Simulation summary

amorphous Al2O3 surface with an OH density of 7.2 nm⁻², reaction O-H* + Ru(chd)(CO)3 → O-Ru(CO)3(chd·H)* (Ru(chd)(CO)3 = tricarbonyl(1,3-cyclohexadiene)ruthenium), 1.11 nm² cell
functional: optB88-vdW//r2SCAN+rVV10
remark: not checked against measurements; one patch of a glass that a learned potential made; the slab has a lower form
reaction energy with the products still adsorbed, referenced to the separated reactants: -0.03 eV

amorphous Si3N4 with 4.3 NH2 and 4.3 NH per nm², reaction RuCpEt(CO)2 → RuC9H10O2* (in which the surface's Si-N bond parts; RuCpEt(CO)2 = dicarbonyl(cyclopentadienyl)(ethyl)ruthenium), 1.16 nm² cell
functional: HSE06-D3(BJ)//r2SCAN+rVV10
remark: not checked against measurements; its edge-sharing tetrahedra may be unusually reactive; one patch of a glass that a learned potential made; the slab has a lower form
reaction energy with the products still adsorbed, referenced to the separated reactants: -0.99 eV

reaction C2* → 2 C* on Si-terminated TiSi(210) (axes b < c < a)
functional: RPBE//rev-vdW-DF2
remark: not checked against measurements; the surface itself rearranges
reaction energy E_rxn, non-interacting separate adsorbates: 1.04 eV

H-terminated GaN(0001) apart from the reaction site, reaction OH* + H* → H2O(g) (recombinative desorption) at two neighbouring top atoms (Ga-OH and Ga-H), H on three top atoms in four, 1.05 nm² cell
functional: RPBE//r2SCAN+rVV10
remark: not checked against measurements
energy change of reaction, final state = separated products: 2.16 eV
reaction energy with products still adsorbed: 1.42 eV
desorption energy of the volatile product: 0.75 eV

Al(CH3)Cl(ads) → Al(CH3)(ads) + Cl(ads) on Al-terminated θ-phase CuAl2(001)
functional: r2SCAN+rVV10//rev-vdW-DF2
remark: this method puts whole depositions too far uphill
reaction energy E_rxn, non-interacting separate adsorbates: 0.23 eV

surface reaction CH3CH2CH2CH_ads → CH3CH2CH2C_ads + H_ads on single-crystal Ru(0001)
functional: optB88-vdW//rev-vdW-DF2
remark: not checked against measurements
reaction energy E_rxn, non-interacting separate adsorbates: -0.71 eV

elementary step CH3CH(CH3)NCCHNC(CH3)CH3* → CH3CH(CH3)NCCH* + CH3C(CH3)N* on CoSi(100) with mixed Co/Si termination
functional: rev-vdW-DF2
remark: not checked against measurements
reaction energy E_rxn, non-interacting separate adsorbates: -0.08 eV

surface reaction CH3CH2CHC_ads → CH2CH2CHC_ads + H_ads on single-crystal Rh(211)
functional: RPBE//rev-vdW-DF2
remark: not checked against measurements
reaction energy E_rxn, non-interacting separate adsorbates: 0.16 eV

Si2N2O (amorphous), reaction Si-O + HBr → Si-Br + H-O of one molecule with one Si-O bond, at one 1.63 Å bond picked for a low transition state and for a low product, with the attacked Si bonded to 3 O and 1 N, and the leaving O to 2 Si at an angle of 120° to the bond
functional: r2SCAN on r2SCAN+rVV10 geometries
remark: the same calculation in r2SCAN+rVV10 missed its lab check on reaction energies; a learned potential made the glass; the attacked bond doesn't fully break
energy change on reaction, starting from the free gas and the gas-free glass (negative when favoured): 0.27 eV

Al(CH3)2BrCl(ads) → Al(CH3)BrCl(ads) + CH3(ads) on Al3Ti(110) with Al termination
functional: rev-vdW-DF2
remark: this method puts whole depositions too far uphill
reaction energy E_rxn, non-interacting separate adsorbates: -0.32 eV

the reaction SiCl2N(C(CH3)(NCH3))(CH3)* → SiClN(C(CH3)(NCH3))(CH3)* + Cl* on Si-terminated MnP-type RhSi(011) (axes b < a < c)
functional: optB88-vdW//rev-vdW-DF2
remark: not checked against measurements
reaction energy E_rxn, non-interacting separate adsorbates: -0.53 eV

the reaction Al(C2H5)(Cp)* → Al(Cp)* + C2H5* on Al/Sc-terminated Al3Sc(111)
functional: r2SCAN+rVV10//rev-vdW-DF2
remark: this method puts whole depositions too far uphill
reaction energy E_rxn, non-interacting separate adsorbates: -0.28 eV

the reaction HCO* → CO* + H* on W(110)
functional: rev-vdW-DF2
remark: not checked against measurements
reaction energy E_rxn, non-interacting separate adsorbates: -0.02 eV

reaction TiF4* + Al* → TiF3* + AlF* on Al-terminated γ-TiAl(110)
functional: optB88-vdW//rev-vdW-DF2
remark: this method puts whole depositions too far uphill
reaction energy E_rxn, non-interacting separate adsorbates: 0.06 eV

bare C54-phase TiSi2(001), reaction Ru(tmm)(CO)3 → Ru(CO)3* + tmm* (Ru(tmm)(CO)3 = tricarbonyl(trimethylenemethane)ruthenium) at a full inhibitor layer of bis(dimethylamino)dimethylsilane (bound by SiMe2(NMe2)2 → SiC4H12N* + C2H6N*; 1.3 per nm²), less one molecule per cell,, 1.57 nm² cell
functional: optB88-vdW//r2SCAN+rVV10
remark: not checked against measurements; other bonds change too; the slab has a lower form
reaction energy with the products still adsorbed, referenced to the separated reactants: -3.12 eV

surface step SiH4* + Br* ⟶ SiH3* + HBr* on NbSi2(10-12) terminated by Si
functional: RPBE//rev-vdW-DF2
remark: not checked against measurements
reaction energy E_rxn, non-interacting separate adsorbates: 0.99 eV